Simulation summary

Ba5SrTi4O14 (Amm2), at 1.5 GPa by HSE06 -> computed smallest direct gap 3.403 eV
CaZnCdSO6 (R3) by B3PW91 -> reflectance at 589 nm 9.625 %, refractive index at 589 nm 1.899, extinction coefficient at 589 nm 0.000, refractive index at 193 nm 2.298, extinction coefficient at 193 nm 0.304